Calculations on the reaction Mo(CO)6 → Mo(CO)5* + CO* at a full inhibitor layer of benzotriazole (bound by benzotriazole → C6H5N3*; 2.0 per nm²) on bare W(110) surface (1.48 nm² supercell) with optB88-vdW//r2SCAN+rVV10 (remark: not checked against measurements; from a constrained structure, not a true saddle) yield an apparent activation energy relative to the separated reactants of -0.93 eV and a ΔE_TS, inhibited minus uninhibited surface, each at its best site of 3.57 eV. With r2SCAN+rVV10, we obtain for the reaction Hf-O-H* + ZrCl4 → Hf-O-ZrCl3* + HCl (next cycle's ligand exchange; following O-H* + HfCl4 → O-HfCl3* + HCl and then O-HfCl3* + H2O → O-HfCl2(OH)* + HCl and then O-HfCl2(OH)* + H2O → O-HfCl(OH)2* + HCl and then O-HfCl(OH)2* + H2O → O-Hf(OH)3* + HCl; the grafted Hf is bonded to one O and one OH of the surface) on alpha-cristobalite SiO2 (101) surface, single silanol coverage 4.9 /nm² (1.63 nm² surface cell) (remark: this method missed its lab check on barriers; a lower path may exist) a TS energy vs. separated reactants of -0.77 eV and an energy barrier of the reverse surface reaction, from adsorbed products of 0.01 eV. With r2SCAN+rVV10, we obtain for the reaction [C5HF6O2]* + RuO4 → [C5HF6O2]O2RuO2* at a full inhibitor layer of hexafluoroacetylacetone (enol) (bound by Hhfac + NH2* → C5HO2F6* + NH3; 1.7 per nm²) on amorphous Si3N4 film surface with NH2 and NH site densities of 4.3 and 4.3 nm⁻², respectively (1.16 nm² supercell) (remark: not checked against measurements; its edge-sharing tetrahedra may be unusually reactive; one patch of a glass that a learned potential made; the slab has a lower form) an apparent activation energy relative to the separated reactants of 0.02 eV and an activation energy E_a referenced to the adsorbed state of 0.51 eV. Calculations on the reaction HfCl4 → HfCl3* + Cl* at a full inhibitor layer of diethyl disulfide (bound by Et2S2 → 2 C2H5S*; 2.5 per nm²) on bare Ru(0001) surface (1.57 nm² supercell) with optB88-vdW//r2SCAN+rVV10 (remark: not checked against measurements; the inhibitors move aside, over an unknown barrier; the top may be a constrained point on the way into the layer) yield an apparent activation energy relative to the separated reactants of 0.02 eV, an activation energy E_a referenced to the adsorbed state of 0.66 eV and a ΔE_TS, inhibited minus uninhibited surface, each at its best site of 2.27 eV. Calculations on the reaction O-H* + Hf(OtBu)4 → O-Hf(OtBu)3* + tBuOH (Hf(OtBu)4 = tetrakis(tert-butoxo)hafnium) on Cu2O(100) with 5.6 bridging OH per 100 Å² (model for the native oxide on copper) (1.43 nm² supercell) with r2SCAN+rVV10 (remark: this method missed its lab check on barriers; crowded by its periodic images) yield an apparent activation energy relative to the separated reactants of -1.09 eV. With optB88-vdW//r2SCAN+rVV10, we obtain for the reaction MoO2Cl2 → MoO2Cl* + Cl* at a full inhibitor layer of acetic acid (bound by AcOH → C2H3O2* + ½ H2; 6.8 per nm²), less one molecule per cell, on bare Co(0001) surface (1.47 nm² supercell) (remark: not checked against measurements; the inhibitors move aside, over an unknown barrier) an apparent activation energy relative to the separated reactants of -1.17 eV, an activation energy E_a referenced to the adsorbed state of 0.21 eV and a reaction energy from the separated reactants to the adsorbed products of -1.42 eV. With ωB97M-V//r2SCAN+rVV10, we obtain for the reaction Mo(CO)6 → Mo(CO)5* + CO at a full inhibitor layer of hexanethiol (bound by HexSH + OH* → C6H13S* + H2O; 4.5 per nm²), less one molecule per cell, on amorphous Al2O3 surface with an OH density of 7.2 nm⁻² (1.11 nm² supercell) (remark: not checked against measurements; from a constrained structure, not a true saddle; one patch of a glass that a learned potential made; the slab has a lower form) an apparent activation energy relative to the separated reactants of 1.98 eV and an activation energy E_a referenced to the adsorbed state of 2.57 eV. Calculations on the reaction Hf(NMe2)4 → HfC8H24N4(H2)* (in which the surface's O-H bond parts, with what it took from the surface in brackets; Hf(NMe2)4 = tetrakis(dimethylamido)hafnium) at a full inhibitor layer of trimethoxy(propyl)silane (bound by Si(nPr)(OMe)3 + H* → SiC5H13O2* + CH4O; 2.0 per nm²), less one molecule per cell, on amorphous WO3 with an OH density of 4.1 nm⁻², as a model of native W oxide (1.46 nm² supercell) with optB88-vdW//r2SCAN+rVV10 (remark: not checked against measurements; from a constrained structure, not a true saddle; one patch of a glass that a learned potential made) yield an apparent activation energy relative to the separated reactants of 2.62 eV and an activation energy E_a referenced to the adsorbed state of 4.03 eV. Calculations on the reaction RuO4 → RuO3* + O* at a full inhibitor layer of ethanethiol (bound by EtSH → C2H5S* + ½ H2; 6.1 per nm²), less one molecule per cell, on bare Cu(111) surface (1.48 nm² supercell) with rev-vdW-DF2//r2SCAN+rVV10 (remark: not checked against measurements; from a constrained structure, not a true saddle) yield an apparent activation energy relative to the separated reactants of -1.42 eV, an activation energy E_a referenced to the adsorbed state of 0.83 eV and a ΔE_TS, inhibited minus uninhibited surface, each at its best site of 0.37 eV. With optB88-vdW//r2SCAN+rVV10, we obtain for the reaction O-H* + Hf(MeCp)2Me(OMe) → O-Hf(MeCp)2Me* + MeOH (Hf(MeCp)2Me(OMe) = methoxo(methyl)bis(methylcyclopentadienyl)hafnium) at a full inhibitor layer of trimethoxy(propyl)silane (bound by Si(nPr)(OMe)3 + H* → SiC5H13O2* + CH4O; 2.5 per nm²), less one molecule per cell, on amorphous HfO2 surface with an OH density of 6.7 nm⁻² (1.19 nm² supercell) (remark: not checked against measurements; from a constrained structure, not a true saddle; one patch of a glass that a learned potential made; the products lie above the transition state) an apparent activation energy relative to the separated reactants of 0.30 eV and a ΔE_TS, inhibited minus uninhibited surface, each at its best site of 1.07 eV. Calculations on the reaction Si-C + NH3 → Si-NH2 + H-C of one molecule with one Si-C bond in hydrogenated a-SiCN containing 21 atom % H (Si46N32C26H28 supercell) (a single typical 1.9 Å bond between the attacked Si (bound to 2 N, 2 C) and the leaving C (bound to 2 H, 2 Si, angles to the bond 107°, 110°, 112°)) with rev-vdW-DF2 on r2SCAN+rVV10 geometries (remark: barely checked against measurements; the glass is a bond-switching model; this glass's gap and easiest reactions may be those of defects; probably about 0.2 eV too low, to judge by coupled cluster on molecules; the highest of 2 saddles; a higher saddle may lie on the way) yield a reaction barrier measured from the free molecule and the empty glass of 2.61 eV. Calculations on the reaction Al-O + H2O → Al-OH + H-O of one molecule with one Al-O bond in a-Zr2Al2O7 (reaction at Al in 5-fold O coordination, cleaving a representative 1.82 Å bond to O that is linked to 1 Al and 2 Zr at 108° and 136° to the cleaved bond) with rev-vdW-DF2 on r2SCAN+rVV10 geometries (remark: barely checked against measurements; a learned potential made the glass; other bonds change too; probably about 0.2 eV too low, to judge by coupled cluster on molecules; the search is unsure in glasses with a metal; the attacked bond doesn't fully break; a higher saddle may lie on the way) yield a reaction barrier measured from the free molecule and the empty glass of 1.47 eV. Calculations on the reaction MoCl5 → MoCl4* + Cl* at a full inhibitor layer of phenol (bound by phenol → C6H5O* + ½ H2; 2.6 per nm²) on bare Mo(110) surface (1.54 nm² supercell) with r2SCAN+rVV10 (remark: not checked against measurements) yield an apparent activation energy relative to the separated reactants of -1.18 eV and a reaction energy from the separated reactants to the adsorbed products of -1.26 eV. With rev-vdW-DF2//r2SCAN+rVV10, we obtain for the reaction MoCl5 → MoCl4* + Cl* at a full inhibitor layer of acetic acid (bound by AcOH → C2H3O2* + H*; 3.2 per nm²) on bare C54 TiSi2(001) surface (1.57 nm² supercell) (remark: not checked against measurements; an unconfirmed saddle; the slab has a lower form) an apparent activation energy relative to the separated reactants of -1.50 eV, an activation energy E_a referenced to the adsorbed state of 0.08 eV and a ΔE_TS, inhibited minus uninhibited surface, each at its best site of 5.30 eV. With r2SCAN on r2SCAN+rVV10 geometries, we obtain for the reaction Si-O + H2O → Si-OH + H-O of one molecule with one Si-O bond in amorphous SiO_x (x = 1.75) in a supercell of composition Si40O70 (attack on the Si of an SiO4 unit at one 1.63 Å bond chosen for a low saddle point, leaving O shared by 2 Si with a bridging angle of 137°) (remark: barely checked against measurements; the glass is a bond-switching model; probably about 0.2 eV too low, to judge by coupled cluster on molecules) a reaction barrier measured from the free molecule and the empty glass of 0.48 eV and a ΔE‡ relative to the molecule's lowest minimum beside the bond of 0.82 eV. With PBE0-D3(BJ) on r2SCAN+rVV10 geometries, we obtain for the reaction Si-Si + HF → Si-F + H-Si of one molecule with one Si-Si bond in hydrogenated a-Si containing 10 atomic percent hydrogen (represented by H12Si108) (minimum over the sampled bonds of this type) (remark: barely checked against measurements; a learned potential made the glass; some cells of the glass have a lower form; probably about 0.2 eV too low, to judge by coupled cluster on molecules) a reaction barrier measured from the free molecule and the empty glass of 0.39 eV. With optB88-vdW//r2SCAN+rVV10, we obtain for the reaction [C2H5O]* + Ru(PhEt)(Et-chd) → [C2H5O]Ru(PhEt)* + Et-chd (Ru(PhEt)(Et-chd) = (1-ethyl-1,4-cyclohexadiene)(ethylbenzene)ruthenium) at a full inhibitor layer of ethanol (bound by EtOH → C2H5O* + ½ H2; 6.7 per nm²) on clean (100)-oriented TiN surface (1.78 nm² supercell) (remark: not checked against measurements; from a constrained structure, not a true saddle) an apparent activation energy relative to the separated reactants of 5.14 eV. Calculations on the reaction Ge-O + HF → Ge-F + H-O of one molecule with one Ge-O bond in a-GeO2 (at one 1.76 Å bond picked as typical, with the attacked Ge bonded to O at 1.74, O at 1.76, O at 1.76 and O at 1.77 Å, and the leaving O to 2 Ge at an angle of 126° to the bond) with r2SCAN+rVV10 (remark: barely checked against measurements; a learned potential made the glass; probably about 0.2 eV too low, to judge by coupled cluster on molecules; the attacked bond doesn't fully break) yield a reaction barrier measured from the free molecule and the empty glass of 0.34 eV and a ΔE‡ relative to the molecule's lowest minimum beside the bond of 0.84 eV. Calculations on the reaction Ru(tmm)(CO)3 → Ru(tmm)(CO)2* + CO (Ru(tmm)(CO)3 = tricarbonyl(trimethylenemethane)ruthenium) at a full inhibitor layer of 3-hexyne (bound by hexyne + H* → C6H11*; 3.0 per nm²), less one molecule per cell, on hydroxylated monoclinic ZrO2(-111), with 4.5 bridging OH per nm² (1.33 nm² cell) with HSE06-D3(BJ)//r2SCAN+rVV10 (remark: not checked against measurements; an unconfirmed saddle; the reference layer relaxed to a lower form) yield an apparent activation energy relative to the separated reactants of 1.47 eV, an activation energy E_a referenced to the adsorbed state of 2.05 eV and a ΔE_TS, inhibited minus uninhibited surface, each at its best site of 0.76 eV. With r2SCAN on r2SCAN+rVV10 geometries, we obtain for the reaction Si-H + NH3 → Si-NH2 + H2 of one molecule with one Si-H bond in hydrogenated amorphous silicon carbide (SiC:H) with 42% H (modelled as Si40C44H60) (mean over 3 typical bonds) (remark: barely checked against measurements; the glass is a bond-switching model; probably about 0.2 eV too low, to judge by coupled cluster on molecules; at some sites a higher saddle may lie on the way) a reaction barrier measured from the free molecule and the empty glass of 2.28 eV and a ΔE‡ relative to the molecule's lowest minimum beside the bond of 2.17 eV.